## a shorted capacitor of polar (Pca21) Hf0.5Zr0.5O2 (111) between Ir(111) electrodes, 6 cation planes thick, ordered alloy, fcc Ir strained to fit the film, abrupt single-domain model, polarization counted from cubic fluorite, with 1 O removed for each outermost cation at its top interface, polarized toward the top interface
PBEsol on r²SCAN+rVV10 geometries results
remark: not checked against measurements
out-of-plane electric field in the film (negative if it opposes the polarization): -3.8 MV/cm

## short-circuited RuO2(100)/Pca2_1-Hf0.5Zr0.5O2(001)/RuO2(100) heterostructure with each electrode terminated by its O plane, 8 cation planes thick, ordered alloy, rutile RuO2 strained to fit the film, abrupt single-domain model, polarization counted from cubic fluorite, with 1 O added for each outermost cation at its top interface, polarized away from the top interface
PBEsol on r²SCAN+rVV10 geometries results
remark: not checked against measurements; sensitive to spin
out-of-plane electric field in the film (negative if it opposes the polarization): -9.4 MV/cm